Simulation summary

| Crystal | Space group | Method | Heat of formation [eV atom⁻¹] |
|---|---|---|---|
| Ti4AuGaC2 | P-6m2 | r2SCAN meta-GGA | -0.79 |
| Zr3NiSi2 | Pnma | r2SCAN meta-GGA | -0.84 |
| Cu6InGe | P-6m2 | r2SCAN meta-GGA | 0.03 |
| La4Y3 | Immm | r2SCAN meta-GGA | 0.03 |
| Ti2Mn2C3 | C2/m | r2SCAN meta-GGA | -0.54 |
| Fe3Pd4Cu | I4/mmm | r2SCAN meta-GGA | -0.13 |
| ordered Ba0.75Ca0.25Mg2 | R3m | r2SCAN meta-GGA | -0.09 |
| RbRhTeO6 | P312 | r2SCAN meta-GGA | -1.12 |
| BaSr2Pd | Cmcm | r2SCAN+rVV10 | -0.32 |
| TlMnO3 | C2/c | r2SCAN+U | -1.41 |
| CsDyS2 | P63/mmc | r2SCAN+rVV10 | -2.18 |
| RbAgCu2I4 | I222 | r2SCAN+rVV10 | -0.53 |
| SrBiBS4 | C2/m | r2SCAN+rVV10 | -1.06 |
| RaPuF6 | R-3m | r2SCAN meta-GGA | -3.91 |
| Ti6RhGa5 | Immm | r2SCAN meta-GGA | -0.57 |
| Rb2BaUTe4 | P2/m | r2SCAN+rVV10 | -1.42 |